First-principles data

Q: What does DFT-r2SCAN give for Al1 Nb4 Ta5 [C2/m]?
A: The resistivity–mean free path product along the worst axis is 18.1 ×10⁻¹⁶ Ω m².